Relaxed structures from a DFT study of these cases:
- a 2-atom Zn cluster on bare NiAl(110)
- a single Zn adatom on bare NiAl(110)
- a 3-atom Zn cluster on bare NiAl(110)
- a 4-atom Zn cluster on bare NiAl(110)
- a 5-atom Zn cluster on bare NiAl(110)
- a 6-atom Zn cluster on bare NiAl(110)

They can include metastable forms and reference structures, such as a clean host or a free molecule. Learned potentials proposed many of the starting structures, and made any amorphous part.

A slab (Al32Ni32Zn), relaxed in r2SCAN+rVV10 with the first 32 atoms held:
65
Lattice="11.4299 0 0 -5.7149 8.0822 0 0 0 24.6" pbc="T T F"
Al 1.429 0 2
Al 4.286 0 2
Al 7.144 0 2
Al 10.001 0 2
Ni 0 2.021 2
Ni 2.858 2.021 2
Ni 5.715 2.021 2
Ni 8.572 2.021 2
Al -1.429 4.041 2
Al 1.429 4.041 2
Al 4.286 4.041 2
Al 7.144 4.041 2
Ni -2.858 6.062 2
Ni 0 6.062 2
Ni 2.858 6.062 2
Ni 5.715 6.062 2
Ni 0 0 4.021
Ni 2.858 0 4.021
Ni 5.715 0 4.021
Ni 8.572 0 4.021
Al -1.429 2.021 4.021
Al 1.429 2.021 4.021
Al 4.286 2.021 4.021
Al 7.144 2.021 4.021
Ni -2.858 4.041 4.021
Ni 0 4.041 4.021
Ni 2.858 4.041 4.021
Ni 5.715 4.041 4.021
Al -4.286 6.062 4.021
Al -1.429 6.062 4.021
Al 1.429 6.062 4.021
Al 4.286 6.062 4.021
Al 1.429 0 6.03
Al 4.287 -0.001 6.032
Al 7.144 0 6.029
Al 10 0.001 6.032
Ni -0.001 2.02 6.012
Ni 2.854 2.035 6.029
Ni 5.72 2.034 6.03
Ni 8.573 2.02 6.013
Al -1.429 4.041 6.044
Al 1.418 4.042 6.038
Al 7.155 4.041 6.038
Ni 2.853 6.048 6.03
Ni 5.719 6.048 6.029
Ni -2.856 6.063 6.012
Ni -0.001 6.062 6.013
Al 4.286 4.041 6.053
Ni 0.013 0.015 7.937
Ni 8.559 0.015 7.938
Ni -2.87 8.067 7.937
Ni 0.014 8.067 7.938
Ni -2.851 4.042 7.954
Ni -0.007 4.041 7.954
Ni 2.813 4.04 7.987
Ni 5.76 4.043 7.987
Al 4.287 1.95 8.087
Al -1.43 2.021 8.138
Al 1.422 2.013 8.142
Al 7.15 2.012 8.145
Al -4.279 6.07 8.142
Al -1.427 6.061 8.139
Al 1.422 6.07 8.145
Al 4.285 6.133 8.087
Zn 4.286 4.042 9.804

A slab (Al32Ni32Zn), relaxed in RPBE with the first 32 atoms held:
65
Lattice="11.4299 0 0 -5.7149 8.0822 0 0 0 24.6" pbc="T T F"
Al 1.429 0 2
Al 4.286 0 2
Al 7.144 0 2
Al 10.001 0 2
Ni 0 2.021 2
Ni 2.858 2.021 2
Ni 5.715 2.021 2
Ni 8.572 2.021 2
Al -1.429 4.041 2
Al 1.429 4.041 2
Al 4.286 4.041 2
Al 7.144 4.041 2
Ni -2.858 6.062 2
Ni 0 6.062 2
Ni 2.858 6.062 2
Ni 5.715 6.062 2
Ni 0 0 4.021
Ni 2.858 0 4.021
Ni 5.715 0 4.021
Ni 8.572 0 4.021
Al -1.429 2.021 4.021
Al 1.429 2.021 4.021
Al 4.286 2.021 4.021
Al 7.144 2.021 4.021
Ni -2.858 4.041 4.021
Ni 0 4.041 4.021
Ni 2.858 4.041 4.021
Ni 5.715 4.041 4.021
Al -4.286 6.062 4.021
Al -1.429 6.062 4.021
Al 1.429 6.062 4.021
Al 4.286 6.062 4.021
Al 1.429 0 6.108
Al 4.286 -0.001 6.109
Al 7.144 0 6.108
Al 10.001 0.001 6.109
Ni 0 2.022 6.073
Ni 2.854 2.033 6.09
Ni 5.718 2.033 6.09
Ni 8.573 2.021 6.074
Al -1.429 4.041 6.129
Al 1.421 4.041 6.125
Al 4.286 4.041 6.134
Al 7.151 4.042 6.125
Ni -2.857 6.061 6.074
Ni -0.001 6.061 6.073
Ni 2.854 6.05 6.09
Ni 5.718 6.05 6.089
Ni 0.012 0.015 8.088
Ni 8.561 0.014 8.088
Ni -2.852 4.041 8.114
Ni -0.006 4.041 8.114
Ni -2.869 8.068 8.088
Ni 0.012 8.068 8.088
Al 4.286 1.96 8.218
Ni 2.827 4.041 8.152
Ni 5.745 4.042 8.152
Al 4.286 6.122 8.218
Al -1.429 2.022 8.288
Al 1.423 2.014 8.291
Al 7.149 2.014 8.291
Al -4.281 6.069 8.291
Al -1.429 6.061 8.288
Al 1.423 6.069 8.291
Zn 4.286 4.042 10.102

A slab (Al32Ni32Zn2), relaxed in r2SCAN+rVV10 with the first 32 atoms held:
66
Lattice="11.4299 0 0 -5.7149 8.0822 0 0 0 24.6" pbc="T T F"
Al 1.429 0 2
Al 4.286 0 2
Al 7.144 0 2
Al 10.001 0 2
Ni 0 2.021 2
Ni 2.858 2.021 2
Ni 5.715 2.021 2
Ni 8.572 2.021 2
Al -1.429 4.041 2
Al 1.429 4.041 2
Al 4.286 4.041 2
Al 7.144 4.041 2
Ni -2.858 6.062 2
Ni 0 6.062 2
Ni 2.858 6.062 2
Ni 5.715 6.062 2
Ni 0 0 4.021
Ni 2.858 0 4.021
Ni 5.715 0 4.021
Ni 8.572 0 4.021
Al -1.429 2.021 4.021
Al 1.429 2.021 4.021
Al 4.286 2.021 4.021
Al 7.144 2.021 4.021
Ni -2.858 4.041 4.021
Ni 0 4.041 4.021
Ni 2.858 4.041 4.021
Ni 5.715 4.041 4.021
Al -4.286 6.062 4.021
Al -1.429 6.062 4.021
Al 1.429 6.062 4.021
Al 4.286 6.062 4.021
Al 7.131 0.001 6.04
Al 10.014 0 6.04
Ni 0.003 2.011 6.023
Ni 2.858 2.012 6.023
Ni 5.712 2.012 6.024
Ni 8.571 2.01 6.027
Al -1.43 4.046 6.023
Al 1.43 4.036 6.023
Al 4.286 4.036 6.023
Al 7.144 4.047 6.023
Ni -2.858 6.071 6.023
Ni -0.003 6.071 6.023
Ni 2.858 6.072 6.028
Ni 5.718 6.071 6.024
Al 1.425 0 6.06
Al 4.29 0.001 6.06
Ni 0 4.041 7.93
Ni 2.857 4.01 7.934
Ni 5.715 4.041 7.928
Ni -2.857 4.073 7.934
Ni 2.858 0 7.967
Ni 5.736 0 8.037
Ni 8.572 0 7.976
Ni 11.409 0 8.036
Al 1.424 2.018 8.147
Al 4.295 2.019 8.149
Al -1.422 2.095 8.089
Al 7.135 2.098 8.092
Al 1.422 5.988 8.089
Al 4.295 5.985 8.092
Al -1.424 6.065 8.147
Al 7.135 6.064 8.149
Zn 7.228 0.016 9.91
Zn 4.201 8.066 9.91

A slab (Al32Ni32Zn2), relaxed in r2SCAN+rVV10 with the first 32 atoms held:
66
Lattice="11.4299 0 0 -5.7149 8.0822 0 0 0 24.6" pbc="T T F"
Al 1.429 0 2
Al 4.286 0 2
Al 7.144 0 2
Al 10.001 0 2
Ni 0 2.021 2
Ni 2.858 2.021 2
Ni 5.715 2.021 2
Ni 8.572 2.021 2
Al -1.429 4.041 2
Al 1.429 4.041 2
Al 4.286 4.041 2
Al 7.144 4.041 2
Ni -2.858 6.062 2
Ni 0 6.062 2
Ni 2.858 6.062 2
Ni 5.715 6.062 2
Ni 0 0 4.021
Ni 2.858 0 4.021
Ni 5.715 0 4.021
Ni 8.572 0 4.021
Al -1.429 2.021 4.021
Al 1.429 2.021 4.021
Al 4.286 2.021 4.021
Al 7.144 2.021 4.021
Ni -2.858 4.041 4.021
Ni 0 4.041 4.021
Ni 2.858 4.041 4.021
Ni 5.715 4.041 4.021
Al -4.286 6.062 4.021
Al -1.429 6.062 4.021
Al 1.429 6.062 4.021
Al 4.286 6.062 4.021
Al 4.286 0 6.032
Al 7.143 0.001 6.035
Al 10.001 0 6.032
Ni -0.002 2.032 6.027
Ni 2.861 2.032 6.027
Ni 5.715 2.021 6.014
Ni 8.571 2.021 6.013
Al -1.438 4.042 6.038
Al 1.429 4.041 6.043
Al 4.296 4.041 6.038
Al 7.144 4.041 6.045
Ni -2.857 6.062 6.015
Ni -0.003 6.051 6.027
Ni 2.86 6.05 6.026
Ni 5.716 6.062 6.013
Al -4.285 8.081 6.035
Ni 5.702 0.016 7.942
Ni 8.585 0.016 7.941
Ni -2.844 8.067 7.942
Ni 5.702 8.067 7.941
Ni -0.028 4.04 7.979
Ni 2.886 4.042 7.978
Ni 5.719 4.042 7.956
Ni 8.568 4.041 7.956
Al 1.43 1.957 8.095
Al 4.286 2.016 8.145
Al 7.142 2.023 8.137
Al 10 2.017 8.141
Al -4.285 6.06 8.137
Al -1.428 6.066 8.145
Al 1.428 6.126 8.094
Al 4.287 6.066 8.141
Zn 1.429 4.042 9.826
Zn 1.454 4.085 12.274

A slab (Al32Ni32Zn2), relaxed in r2SCAN+rVV10 with the first 32 atoms held:
66
Lattice="11.4299 0 0 -5.7149 8.0822 0 0 0 24.6" pbc="T T F"
Al 1.429 0 2
Al 4.286 0 2
Al 7.144 0 2
Al 10.001 0 2
Ni 0 2.021 2
Ni 2.858 2.021 2
Ni 5.715 2.021 2
Ni 8.572 2.021 2
Al -1.429 4.041 2
Al 1.429 4.041 2
Al 4.286 4.041 2
Al 7.144 4.041 2
Ni -2.858 6.062 2
Ni 0 6.062 2
Ni 2.858 6.062 2
Ni 5.715 6.062 2
Ni 0 0 4.021
Ni 2.858 0 4.021
Ni 5.715 0 4.021
Ni 8.572 0 4.021
Al -1.429 2.021 4.021
Al 1.429 2.021 4.021
Al 4.286 2.021 4.021
Al 7.144 2.021 4.021
Ni -2.858 4.041 4.021
Ni 0 4.041 4.021
Ni 2.858 4.041 4.021
Ni 5.715 4.041 4.021
Al -4.286 6.062 4.021
Al -1.429 6.062 4.021
Al 1.429 6.062 4.021
Al 4.286 6.062 4.021
Ni 0 2.016 6.011
Ni 2.858 2.018 6.011
Ni 5.711 2.006 6.018
Ni 8.576 2.006 6.019
Al -1.429 4.037 6.031
Al 1.429 4.036 6.035
Al 4.287 4.038 6.032
Al 7.143 4.038 6.033
Ni -2.859 6.058 6.012
Ni 0 6.07 6.023
Ni 2.857 6.071 6.03
Ni 5.716 6.058 6.011
Al -4.285 8.079 6.044
Al -1.441 8.078 6.033
Al 1.431 8.08 6.039
Al 4.294 8.079 6.04
Ni -0.012 4.017 7.939
Ni 2.87 4.019 7.941
Ni -2.845 4.05 7.94
Ni 5.703 4.05 7.942
Ni -5.709 8.077 7.952
Ni -2.859 8.076 7.953
Ni -0.029 8.068 7.96
Ni 2.878 8.07 7.981
Al 1.43 2.01 8.131
Al 4.289 2.017 8.135
Al 9.998 2.015 8.135
Al 7.144 2.078 8.073
Al -1.43 6.05 8.134
Al 1.427 5.992 8.101
Al -4.285 6.06 8.131
Al 4.29 6.052 8.134
Zn 7.138 0.004 9.826
Zn 6.428 1.047 11.938

A slab (Al32Ni32Zn2), relaxed in RPBE with the first 32 atoms held:
66
Lattice="11.4299 0 0 -5.7149 8.0822 0 0 0 24.6" pbc="T T F"
Al 1.429 0 2
Al 4.286 0 2
Al 7.144 0 2
Al 10.001 0 2
Ni 0 2.021 2
Ni 2.858 2.021 2
Ni 5.715 2.021 2
Ni 8.572 2.021 2
Al -1.429 4.041 2
Al 1.429 4.041 2
Al 4.286 4.041 2
Al 7.144 4.041 2
Ni -2.858 6.062 2
Ni 0 6.062 2
Ni 2.858 6.062 2
Ni 5.715 6.062 2
Ni 0 0 4.021
Ni 2.858 0 4.021
Ni 5.715 0 4.021
Ni 8.572 0 4.021
Al -1.429 2.021 4.021
Al 1.429 2.021 4.021
Al 4.286 2.021 4.021
Al 7.144 2.021 4.021
Ni -2.858 4.041 4.021
Ni 0 4.041 4.021
Ni 2.858 4.041 4.021
Ni 5.715 4.041 4.021
Al -4.286 6.062 4.021
Al -1.429 6.062 4.021
Al 1.429 6.062 4.021
Al 4.286 6.062 4.021
Al 1.422 0 6.15
Al 4.293 0 6.15
Al 7.137 0 6.13
Al 10.008 0 6.13
Ni -0.001 2.011 6.084
Ni 2.857 2.009 6.085
Ni 5.716 2.011 6.084
Ni 8.572 2.015 6.08
Al -1.428 4.048 6.099
Al 1.428 4.035 6.099
Al 4.287 4.035 6.099
Al 7.143 4.048 6.099
Ni -2.857 6.074 6.085
Ni 0.001 6.072 6.084
Ni 2.858 6.068 6.08
Ni 5.714 6.072 6.084
Ni 2.857 0 8.128
Ni 0 4.041 8.078
Ni 2.857 4.007 8.078
Ni 5.715 4.041 8.078
Ni -2.857 4.076 8.078
Ni 5.747 0.001 8.208
Ni 8.572 0 8.161
Ni 11.398 0 8.208
Al -1.428 2.086 8.223
Al 7.143 2.086 8.223
Al 1.428 5.996 8.223
Al 4.287 5.996 8.223
Al 1.42 2.015 8.297
Al 4.295 2.015 8.296
Al -1.42 6.068 8.297
Al 7.135 6.068 8.296
Zn 7.21 0.003 10.219
Zn 4.219 8.08 10.218

A slab (Al32Ni32Zn2), relaxed in RPBE with the first 32 atoms held:
66
Lattice="11.4299 0 0 -5.7149 8.0822 0 0 0 24.6" pbc="T T F"
Al 1.429 0 2
Al 4.286 0 2
Al 7.144 0 2
Al 10.001 0 2
Ni 0 2.021 2
Ni 2.858 2.021 2
Ni 5.715 2.021 2
Ni 8.572 2.021 2
Al -1.429 4.041 2
Al 1.429 4.041 2
Al 4.286 4.041 2
Al 7.144 4.041 2
Ni -2.858 6.062 2
Ni 0 6.062 2
Ni 2.858 6.062 2
Ni 5.715 6.062 2
Ni 0 0 4.021
Ni 2.858 0 4.021
Ni 5.715 0 4.021
Ni 8.572 0 4.021
Al -1.429 2.021 4.021
Al 1.429 2.021 4.021
Al 4.286 2.021 4.021
Al 7.144 2.021 4.021
Ni -2.858 4.041 4.021
Ni 0 4.041 4.021
Ni 2.858 4.041 4.021
Ni 5.715 4.041 4.021
Al -4.286 6.062 4.021
Al -1.429 6.062 4.021
Al 1.429 6.062 4.021
Al 4.286 6.062 4.021
Al 4.286 0 6.111
Al 7.144 0.002 6.111
Al 10.001 0 6.111
Ni -0.002 2.031 6.088
Ni 2.859 2.031 6.088
Ni 5.715 2.022 6.075
Ni 8.573 2.022 6.075
Al -1.434 4.041 6.125
Al 1.429 4.041 6.125
Al 4.292 4.041 6.125
Al 7.144 4.041 6.13
Ni -2.857 6.06 6.075
Ni -0.002 6.052 6.087
Ni 2.859 6.052 6.088
Ni 5.715 6.061 6.075
Al -4.286 8.081 6.111
Ni 5.703 0.015 8.092
Ni 8.584 0.016 8.092
Ni -0.015 4.041 8.146
Ni 2.873 4.041 8.146
Ni 5.717 4.041 8.115
Ni 8.57 4.041 8.115
Ni -2.846 8.067 8.092
Ni 5.703 8.067 8.092
Al 1.429 1.964 8.226
Al 1.429 6.118 8.225
Al 4.286 2.018 8.289
Al 7.144 2.024 8.285
Al 10.001 2.017 8.289
Al -1.429 6.065 8.289
Al 4.286 6.065 8.289
Al 7.144 6.059 8.285
Zn 1.429 4.042 10.114
Zn 1.434 4.044 12.7

A slab (Al32Ni32Zn3), relaxed in r2SCAN+rVV10 with the first 32 atoms held:
67
Lattice="11.4299 0 0 -5.7149 8.0822 0 0 0 24.6" pbc="T T F"
Al 1.429 0 2
Al 4.286 0 2
Al 7.144 0 2
Al 10.001 0 2
Ni 0 2.021 2
Ni 2.858 2.021 2
Ni 5.715 2.021 2
Ni 8.572 2.021 2
Al -1.429 4.041 2
Al 1.429 4.041 2
Al 4.286 4.041 2
Al 7.144 4.041 2
Ni -2.858 6.062 2
Ni 0 6.062 2
Ni 2.858 6.062 2
Ni 5.715 6.062 2
Ni 0 0 4.021
Ni 2.858 0 4.021
Ni 5.715 0 4.021
Ni 8.572 0 4.021
Al -1.429 2.021 4.021
Al 1.429 2.021 4.021
Al 4.286 2.021 4.021
Al 7.144 2.021 4.021
Ni -2.858 4.041 4.021
Ni 0 4.041 4.021
Ni 2.858 4.041 4.021
Ni 5.715 4.041 4.021
Al -4.286 6.062 4.021
Al -1.429 6.062 4.021
Al 1.429 6.062 4.021
Al 4.286 6.062 4.021
Ni -0.002 2.017 6.02
Ni 2.829 2.028 5.999
Ni 5.73 2.03 6.02
Ni 8.58 2.008 6.024
Al -1.426 4.039 6.035
Al 1.427 4.046 6.039
Al 7.152 4.05 6.026
Al 4.281 4.056 6.029
Ni -2.853 6.065 6.023
Ni 0.003 6.065 6.031
Ni 2.859 6.073 6.043
Ni 5.711 6.063 6.029
Al -4.284 8.078 6.048
Al -1.426 8.071 6.032
Al 4.29 8.081 6.041
Al 1.423 8.08 6.063
Al 4.244 1.99 7.935
Ni -2.846 4.056 7.945
Ni 0.008 0.007 7.959
Ni 8.594 0.004 8.005
Ni -0.011 4.023 7.951
Ni 2.859 4.036 7.988
Ni 5.727 4.067 7.964
Ni -2.854 8.063 7.973
Al -1.43 2.026 8.149
Al 1.425 2.015 8.145
Al 7.16 2.082 8.074
Al -1.428 6.034 8.144
Al 1.434 6.007 8.115
Al -4.286 6.069 8.146
Ni -0.043 8.065 8.053
Al 4.282 6.082 8.158
Zn 7.231 0.01 9.918
Zn 4.34 3.619 9.902
Zn 5.063 1.167 10.243

A slab (Al32Ni32Zn3), relaxed in r2SCAN+rVV10 with the first 32 atoms held:
67
Lattice="11.4299 0 0 -5.7149 8.0822 0 0 0 24.6" pbc="T T F"
Al 1.429 0 2
Al 4.286 0 2
Al 7.144 0 2
Al 10.001 0 2
Ni 0 2.021 2
Ni 2.858 2.021 2
Ni 5.715 2.021 2
Ni 8.572 2.021 2
Al -1.429 4.041 2
Al 1.429 4.041 2
Al 4.286 4.041 2
Al 7.144 4.041 2
Ni -2.858 6.062 2
Ni 0 6.062 2
Ni 2.858 6.062 2
Ni 5.715 6.062 2
Ni 0 0 4.021
Ni 2.858 0 4.021
Ni 5.715 0 4.021
Ni 8.572 0 4.021
Al -1.429 2.021 4.021
Al 1.429 2.021 4.021
Al 4.286 2.021 4.021
Al 7.144 2.021 4.021
Ni -2.858 4.041 4.021
Ni 0 4.041 4.021
Ni 2.858 4.041 4.021
Ni 5.715 4.041 4.021
Al -4.286 6.062 4.021
Al -1.429 6.062 4.021
Al 1.429 6.062 4.021
Al 4.286 6.062 4.021
Al 1.431 0.001 6.036
Al 4.282 0.004 6.036
Al 7.144 0.004 6.047
Al 10.005 0.005 6.028
Ni 0 2.021 6.021
Ni 2.863 2.024 6.028
Ni 5.715 2.021 6.04
Ni 8.567 2.018 6.028
Al -1.431 4.04 6.036
Al 1.425 4.037 6.029
Al 4.286 4.038 6.048
Al 7.148 4.038 6.036
Ni 5.728 6.05 6.018
Ni -2.857 6.062 6.016
Ni -0.013 6.074 6.018
Ni 2.857 6.062 6.037
Ni 0.019 0.022 7.946
Ni -0.019 4.019 7.947
Ni 8.598 0.005 7.989
Ni -2.849 4.048 7.951
Ni 2.832 4.037 7.99
Ni 5.736 4.046 7.986
Al 1.393 6.005 8.048
Al 4.321 6.119 8.049
Ni -2.866 8.076 7.951
Ni -0.021 8.078 7.986
Al -1.433 2.027 8.143
Al 1.433 2.015 8.143
Al 4.291 1.991 8.14
Al 7.139 2.051 8.14
Al -4.28 6.068 8.145
Al -1.435 6.056 8.145
Zn 4.328 4.178 9.902
Zn 1.389 7.943 9.901
Zn 2.851 6.054 10.496

A slab (Al32Ni32Zn3), relaxed in r2SCAN+rVV10 with the first 32 atoms held:
67
Lattice="11.4299 0 0 -5.7149 8.0822 0 0 0 24.6" pbc="T T F"
Al 1.429 0 2
Al 4.286 0 2
Al 7.144 0 2
Al 10.001 0 2
Ni 0 2.021 2
Ni 2.858 2.021 2
Ni 5.715 2.021 2
Ni 8.572 2.021 2
Al -1.429 4.041 2
Al 1.429 4.041 2
Al 4.286 4.041 2
Al 7.144 4.041 2
Ni -2.858 6.062 2
Ni 0 6.062 2
Ni 2.858 6.062 2
Ni 5.715 6.062 2
Ni 0 0 4.021
Ni 2.858 0 4.021
Ni 5.715 0 4.021
Ni 8.572 0 4.021
Al -1.429 2.021 4.021
Al 1.429 2.021 4.021
Al 4.286 2.021 4.021
Al 7.144 2.021 4.021
Ni -2.858 4.041 4.021
Ni 0 4.041 4.021
Ni 2.858 4.041 4.021
Ni 5.715 4.041 4.021
Al -4.286 6.062 4.021
Al -1.429 6.062 4.021
Al 1.429 6.062 4.021
Al 4.286 6.062 4.021
Al 4.286 0 6.017
Al 7.144 0.008 6.014
Al 10.001 0 6.017
Ni -0.003 2.029 6.017
Ni 2.861 2.029 6.017
Ni 5.72 2.04 6.03
Ni 8.567 2.04 6.03
Al 1.429 4.041 6.014
Ni -2.862 6.043 6.03
Ni 5.72 6.043 6.03
Ni -0.003 6.054 6.017
Ni 2.86 6.054 6.017
Al -4.286 8.074 6.014
Al -1.429 4.041 6.055
Al 4.287 4.042 6.056
Al 7.144 4.041 6.087
Ni 5.729 0.018 7.923
Ni 8.559 0.017 7.922
Ni -5.701 8.066 7.922
Ni -2.871 8.065 7.923
Ni 0.07 4.042 8.001
Ni 2.788 4.041 8.001
Al 1.429 1.94 8.08
Al 4.285 1.955 8.092
Al 10.002 1.955 8.092
Ni -2.807 4.041 8.054
Ni 5.664 4.042 8.054
Al -1.427 6.128 8.092
Al 1.429 6.143 8.08
Al 4.285 6.128 8.092
Al 7.144 2.033 8.158
Al 7.144 6.05 8.158
Zn -1.247 4.041 9.925
Zn 4.104 4.041 9.925
Zn 1.429 4.041 10.019

A slab (Al32Ni32Zn3), relaxed in r2SCAN+rVV10 with the first 32 atoms held:
67
Lattice="11.4299 0 0 -5.7149 8.0822 0 0 0 24.6" pbc="T T F"
Al 1.429 0 2
Al 4.286 0 2
Al 7.144 0 2
Al 10.001 0 2
Ni 0 2.021 2
Ni 2.858 2.021 2
Ni 5.715 2.021 2
Ni 8.572 2.021 2
Al -1.429 4.041 2
Al 1.429 4.041 2
Al 4.286 4.041 2
Al 7.144 4.041 2
Ni -2.858 6.062 2
Ni 0 6.062 2
Ni 2.858 6.062 2
Ni 5.715 6.062 2
Ni 0 0 4.021
Ni 2.858 0 4.021
Ni 5.715 0 4.021
Ni 8.572 0 4.021
Al -1.429 2.021 4.021
Al 1.429 2.021 4.021
Al 4.286 2.021 4.021
Al 7.144 2.021 4.021
Ni -2.858 4.041 4.021
Ni 0 4.041 4.021
Ni 2.858 4.041 4.021
Ni 5.715 4.041 4.021
Al -4.286 6.062 4.021
Al -1.429 6.062 4.021
Al 1.429 6.062 4.021
Al 4.286 6.062 4.021
Al 1.419 0.01 6.045
Al 4.292 0.012 6.026
Al 7.138 0.012 6.027
Al 10.011 0.01 6.045
Ni 0 2.047 6.033
Ni 2.888 2.039 6.001
Ni 5.715 2.045 6.017
Ni 8.542 2.04 6.001
Al -1.46 4.059 6.016
Al 1.46 4.059 6.016
Ni -2.864 6.075 6.036
Ni 0 6.062 6.021
Ni 2.863 6.075 6.036
Ni 5.715 6.08 6.033
Al 4.286 4.064 6.062
Al 7.144 4.064 6.062
Ni 2.896 0.014 7.934
Ni 5.715 0.049 7.944
Ni 8.534 0.014 7.933
Ni 0.001 4.135 7.89
Al 1.499 1.998 7.993
Al 9.931 1.999 7.993
Ni -2.829 4.077 8.034
Ni 2.828 4.077 8.034
Ni 5.714 4.078 7.968
Ni 0 0.056 8.053
Al 4.297 2.058 8.144
Al 7.133 2.058 8.144
Al -4.286 6.091 8.142
Al -1.43 6.135 8.137
Al 1.43 6.135 8.138
Al 4.285 6.09 8.143
Zn -1.301 3.793 9.92
Zn 1.299 3.787 9.922
Zn 0.001 1.482 10.089

A slab (Al32Ni32Zn3), relaxed in r2SCAN+rVV10 with the first 32 atoms held:
67
Lattice="11.4299 0 0 -5.7149 8.0822 0 0 0 24.6" pbc="T T F"
Al 1.429 0 2
Al 4.286 0 2
Al 7.144 0 2
Al 10.001 0 2
Ni 0 2.021 2
Ni 2.858 2.021 2
Ni 5.715 2.021 2
Ni 8.572 2.021 2
Al -1.429 4.041 2
Al 1.429 4.041 2
Al 4.286 4.041 2
Al 7.144 4.041 2
Ni -2.858 6.062 2
Ni 0 6.062 2
Ni 2.858 6.062 2
Ni 5.715 6.062 2
Ni 0 0 4.021
Ni 2.858 0 4.021
Ni 5.715 0 4.021
Ni 8.572 0 4.021
Al -1.429 2.021 4.021
Al 1.429 2.021 4.021
Al 4.286 2.021 4.021
Al 7.144 2.021 4.021
Ni -2.858 4.041 4.021
Ni 0 4.041 4.021
Ni 2.858 4.041 4.021
Ni 5.715 4.041 4.021
Al -4.286 6.062 4.021
Al -1.429 6.062 4.021
Al 1.429 6.062 4.021
Al 4.286 6.062 4.021
Al 1.427 0.004 6.042
Ni -0.004 2.021 6.02
Ni 2.861 2.02 6.021
Ni 5.702 2.021 6.015
Ni 8.585 2.021 6.015
Al -1.429 4.043 6.038
Al 1.43 4.038 6.041
Al 4.286 4.044 6.037
Al 7.142 4.047 6.041
Ni -2.857 6.06 6.027
Ni 0 6.064 6.026
Ni 2.859 6.063 6.027
Ni 5.713 6.06 6.027
Al -1.428 8.081 6.039
Al 1.431 8.077 6.041
Al 4.286 8.079 6.037
Ni 2.869 0.013 7.947
Ni 11.416 0.015 7.949
Ni -0.012 4.029 7.947
Ni 2.871 4.026 7.949
Al 7.144 2.021 8.009
Ni 5.698 4.05 7.991
Ni -2.845 4.054 7.991
Ni -0.011 8.07 7.991
Ni 2.875 8.074 7.99
Al 1.429 2.021 8.14
Al 1.432 6.007 8.116
Al -4.29 6.117 8.116
Al -1.429 6.062 8.147
Al 4.293 2.019 8.152
Al 9.994 2.023 8.152
Al 4.286 6.062 8.15
Zn 7.159 0.011 9.916
Zn 7.129 4.03 9.916
Zn 7.146 2.021 11.292

A slab (Al32Ni32Zn3), relaxed in RPBE with the first 32 atoms held:
67
Lattice="11.4299 0 0 -5.7149 8.0822 0 0 0 24.6" pbc="T T F"
Al 1.429 0 2
Al 4.286 0 2
Al 7.144 0 2
Al 10.001 0 2
Ni 0 2.021 2
Ni 2.858 2.021 2
Ni 5.715 2.021 2
Ni 8.572 2.021 2
Al -1.429 4.041 2
Al 1.429 4.041 2
Al 4.286 4.041 2
Al 7.144 4.041 2
Ni -2.858 6.062 2
Ni 0 6.062 2
Ni 2.858 6.062 2
Ni 5.715 6.062 2
Ni 0 0 4.021
Ni 2.858 0 4.021
Ni 5.715 0 4.021
Ni 8.572 0 4.021
Al -1.429 2.021 4.021
Al 1.429 2.021 4.021
Al 4.286 2.021 4.021
Al 7.144 2.021 4.021
Ni -2.858 4.041 4.021
Ni 0 4.041 4.021
Ni 2.858 4.041 4.021
Ni 5.715 4.041 4.021
Al -4.286 6.062 4.021
Al -1.429 6.062 4.021
Al 1.429 6.062 4.021
Al 4.286 6.062 4.021
Al 4.286 0 6.093
Al 7.144 0.013 6.092
Al 10.001 0 6.093
Ni 0.002 2.026 6.071
Ni 2.855 2.026 6.072
Ni 5.718 2.042 6.095
Ni 8.57 2.042 6.095
Al 1.429 4.041 6.118
Ni -2.86 6.04 6.095
Ni 5.717 6.04 6.095
Ni 0.002 6.057 6.071
Ni 2.855 6.057 6.072
Al -4.286 8.07 6.092
Al -1.425 4.041 6.154
Al 4.283 4.041 6.154
Al 7.144 4.042 6.187
Ni 5.728 0.022 8.069
Ni 8.56 0.022 8.069
Ni -2.87 8.061 8.069
Ni 5.728 8.061 8.069
Al 1.429 1.948 8.225
Al 4.274 1.965 8.23
Al 10.014 1.965 8.23
Ni -2.802 4.042 8.244
Ni 0.063 4.041 8.194
Ni 2.795 4.041 8.194
Ni 5.66 4.042 8.245
Al -1.416 6.118 8.23
Al 1.429 6.135 8.225
Al 4.274 6.118 8.23
Al 7.144 2.036 8.316
Al 7.144 6.047 8.316
Zn -1.241 4.041 10.249
Zn 4.098 4.041 10.249
Zn 1.429 4.041 10.358
